Computed values

According to r2SCAN+rVV10, NaCrPo2 (space group P-3m1) has a magnitude of the Cr spin magnetic moment with spin-orbit coupling of 3.50 μB, a magnitude of the Po spin magnetic moment with spin-orbit coupling of 0.15 μB and a net μ_spin (SOC) of 3.22 μB per formula unit.
According to r²SCAN, Ac₃BO₉Ru (space group P6₃, No. 173) has a magnitude of the Ru spin magnetic moment with spin-orbit coupling of 0.98 μB.